QSGW gives hexagonal KLiTe (P6_3/mmc) a QSGW direct band gap of 4.83 eV. QSGW gives orthorhombic B3O4F (Pna2_1) a QSGW direct band gap of 13.76 eV. QSGW predicts that BaAlBO4 (P3c1) has a QSGW direct band gap of 8.91 eV. QSGW predicts that tetragonal CsSc(SH)4 (I-4) has a QSGW direct band gap of 6.79 eV. QSGW predicts that rhombohedral LaAlH6 (R-3m) has a QSGW direct band gap of 5.02 eV. QSGW predicts that tetragonal LiBS2O8 (P-4) has a QSGW direct band gap of 12.34 eV. QSGW predicts that orthorhombic Cs2P3 (Fmmm) has a QSGW direct band gap of 2.46 eV.